First-principles data

Compound, Space group, System, Method, Remark, Result
C10H12CdN4O4, "P-1, #2", free holes, HSE06+SOC, "The holes are so heavy that they may hop rather than move in bands, which the calculation assumes", Seebeck coefficient S at T = 600 K and doping concentration 1e+18 cm⁻³ 752 uV/K; Seebeck coefficient S at T = 600 K and doping concentration 1e+19 cm⁻³ 554 uV/K; Seebeck coefficient S at T = 600 K and doping concentration 1e+20 cm⁻³ 354 uV/K; Seebeck coefficient S at T = 600 K and doping concentration 1e+21 cm⁻³ 143 uV/K
MgGaAlS4, I-4, at 300 K, DFT (r2SCAN), -, lattice thermal conductivity along the a axis within a single 100 nm grain 5.1 W/(m K); lattice thermal conductivity along the b axis within a single 100 nm grain 5.1 W/(m K); intragranular κ_lat along the c axis (grain size 100 nm) 7.3 W/(m K)
MgHg3Se4, "I-42m, #121", free holes, r²SCAN+SOC, "The undoped crystal's own electrons and holes change the coefficient by 10 μV/K or more up to 10¹⁹ per cm³ at 600 K and up to 10²⁰ at 900 K, and the second set's often at heavier doping and lower temperature too. Those values, of which some even have their sign reversed, hang on the gap, and on giving electrons and holes the same relaxation time. r2SCAN usually makes a gap too narrow. HSE06 gives these bands a gap of 0.69 eV", peak τ-scaled power factor σS²/τ at 300 K under the constraint abs(S) ≥ 100 μV K⁻¹ 6.9 ×10¹⁰ W/(m K² s)
Mg3HgS4, "P-43m, #215", free holes, r²SCAN+SOC, -, Seebeck coefficient S at T = 600 K and doping concentration 1e+18 cm⁻³ 789 uV/K; Seebeck coefficient S at T = 600 K and doping concentration 1e+19 cm⁻³ 591 uV/K; Seebeck coefficient S at T = 600 K and doping concentration 1e+20 cm⁻³ 394 uV/K; Seebeck coefficient S at T = 600 K and doping concentration 1e+21 cm⁻³ 204 uV/K